According to vdW-DF2, an In-on-Zn substitution (site 1 of 3) in Mg$_{2}$Zn$_{5}$O$_{7}$ in #12 (1 out of 15) has a calculated largest gap near E$_{F}$ of 1.730 eV and a calculated occupied-unoccupied gap of 0.000 eV.

According to HSE06, a neutral S interstitial in Rb$_{2}$As$_{2}$SSe$_{3}$ in #1 (32 atoms/cell) has a calculated largest gap near E$_{F}$ of 2.299 eV and a calculated occupied-unoccupied gap of 2.299 eV.